Simulation summary

With DD-PBE0 on HSE06 geometries, we obtain for a sulfur–titanium defect pair (S(N)–Ti(Al)) in wurtzite aluminium nitride [P6₃mc] (charge 0, spin 1, about C3v symmetry, nucleus: Al with 3 N at 1.85 to 1.87 Å and 1 S at 2.20 Å, 3.76 Å from the atom with the most spin, mean of 3 alike) (remark: the isotropic part lacks core polarization) an isotropic component of the aluminum-27 hyperfine interaction of 11.2 MHz and a ²⁷Al anisotropic hyperfine constant b (A∥ = a + 2b) of 1.09 MHz.
Calculations on palladium substituting for aluminum (Pd(Al)) in corundum (aluminium oxide) (charge -1, spin 1, about C3 symmetry, nucleus: Al with 6 O at 1.79 to 2.01 Å, 3.22 Å from the atom with the most spin, mean of 3 alike) with DD-PBE0 on HSE06 geometries (remark: the isotropic part lacks core polarization) yield an isotropic component of the aluminum-27 hyperfine interaction of -1.65 MHz and a ²⁷Al anisotropic hyperfine constant b (A∥ = a + 2b) of 0.46 MHz.